Simulation summary

ZnZr3 (Pmmn) by HSE => density of states N(E) averaged over approximately E_F ± 0.2 eV 0.716 states/eV per atom
Al2ZnMo (#139) by AM05+SOC => density of states N(E) averaged over approximately E_F ± 0.2 eV 0.096 states/eV per atom
AlPt3 (#225), at the lattice parameters of Cu3Al by HSE => density of states N(E) averaged over approximately E_F ± 0.2 eV 0.326 states/eV per atom, mean Fermi speed 6.839 10⁵ m/s
MgAlB4 (Immm) by HSE => density of states N(E) averaged over approximately E_F ± 0.2 eV 0.092 states/eV per atom
MoN (P63/mmc), at 1.5 GPa by r²SCAN => density of states N(E) averaged over approximately E_F ± 0.2 eV 0.359 states/eV per atom
Ir3Mg (#44), -1.5% (001) biaxial strain by DFT-LDA => density of states N(E) averaged over approximately E_F ± 0.2 eV 0.443 states/eV per atom, mean Fermi speed 5.866 10⁵ m/s, E(ε) − E(0) 11.03 meV atom⁻¹, average of the two in-plane principal stresses (tension taken as positive) -8.649 GPa
L21 Co2FeGe, +1.6% strain along the [111] axis, no transverse cell relaxation by HSE => density of states N(E) averaged over approximately E_F ± 0.2 eV 0.118 states/eV per atom, spin polarisation in the vicinity of the Fermi level 99.01 %, maximum spin magnetic moment on a single atom 3.316 Bohr magnetons, E(ε) − E(0) 3.271 meV atom⁻¹, uniaxial normal stress (compression negative) 5.502 GPa
CaIrGaAl (R3m) by GGA-PBEsol => density of states N(E) averaged over approximately E_F ± 0.2 eV 0.399 states/eV per atom, mean Fermi speed 5.360 10⁵ m/s, isotropic shear modulus μ (Hill approximation) 38.68 GPa, E_VRH 99.06 GPa, C11 185.2 GPa, C12 81.27 GPa
NiIr4 (#166), -2% (0001) biaxial strain by DFT-LDA => density of states N(E) averaged over approximately E_F ± 0.2 eV 1.166 states/eV per atom
Ca3Cd2As4 (C2/m) by r2SCAN+SOC => density of states N(E) averaged over approximately E_F ± 0.2 eV 0.086 states/eV per atom
FeMn2 (#15) by HSE => density of states N(E) averaged over approximately E_F ± 0.2 eV 0.514 states/eV per atom
CuNiSr2 (#38) by GGA-PBEsol => density of states N(E) averaged over approximately E_F ± 0.2 eV 0.587 states/eV per atom, mean Fermi speed 4.109 10⁵ m/s, isotropic shear modulus μ (Hill approximation) 17.63 GPa, E_VRH 44.57 GPa, free-carrier plasma energy averaged over all directions 3.573 eV, direction-averaged ρλ 19.27 10⁻¹⁶ Ω m²
TiPdAl5 (P4/mmm) by MS2 => density of states N(E) averaged over approximately E_F ± 0.2 eV 0.476 states/eV per atom
Ti4AsInN2 (#187) by HSEsol => density of states N(E) averaged over approximately E_F ± 0.2 eV 0.355 states/eV per atom
ε-SnAg3 by MS-B86bl => density of states N(E) averaged over approximately E_F ± 0.2 eV 0.275 states/eV per atom
Pt3Sr2Ge (#166) by r²SCAN => density of states N(E) averaged over approximately E_F ± 0.2 eV 0.475 states/eV per atom, isotropic shear modulus μ (Hill approximation) 38.09 GPa, E_VRH 102.6 GPa, C11 189.2 GPa, C12 69.74 GPa, C13 77.93 GPa